Computed values

With optB88-vdW//rev-vdW-DF2, we obtain for Ru(0001) with adsorbed CH3N(CH)CH3 (remark: the same calculation in rev-vdW-DF2 missed its lab check; some starts fell apart, so it may be short-lived) a formation energy E_f with respect to gaseous CH4, NH3 and H2 of 1.93 eV.

Calculations on Mo(110) with adsorbed Si(CH3)3 with optB88-vdW//rev-vdW-DF2 (remark: the same calculation in rev-vdW-DF2 missed its lab check) yield a formation energy E_f with respect to gaseous CH4, SiH4 and H2 of -0.43 eV.

With r2SCAN, we obtain for one F atom replacing one O atom in a-InGaZnO4 at a reduced density of 5.53 g/cm³ (at an O site originally bonded to Zn at 1.84 Å, Zn at 1.87 Å, In at 2.11 Å, Fermi level at the conduction band minimum, against ½F2 and ½O2) (remark: a learned potential made the glass; not checked against measurements; one site in one model; may include the glass's own relaxation; the ion has left its site, so it's more like an interstitial near a neutral vacancy) an E^f (q = -1) of 0.29 eV.